Simulation summary

HSE06 predicts that an In atom (bonded to 6 O at 2.16 to 2.36 Å; 1.7 Å from the defect's centre; 1.0 Å into the amorphous In3GaZn2O8 from the interface) at an O vacancy with added 2 H (charge +4; at the interface) in a stack of amorphous HfO2 on amorphous In3GaZn2O8 (remark: one small model of the interface; includes a wider rearrangement of the stack; the passivant doesn't stay bonded at the defect) has a ground-state IAO charge of In of 1.18 e.